Calculated properties

* LaYNb2O8 in C2, Hf incorporated on the Nb sublattice (Hf_Nb) (site 2 of 2), 1 out of 4: DFT-PBE total magnetic moment per cell 0.985 Bohr magnetons, largest local spin magnetic moment μ_spin 0.227 Bohr magnetons
* Mg2B2O5 in P-1, N incorporated on the O sublattice (N_O) (site 1 of 5), x_N = 5%: DFT-PBE total magnetic moment per cell 1 Bohr magnetons, largest local spin magnetic moment μ_spin 0.556 Bohr magnetons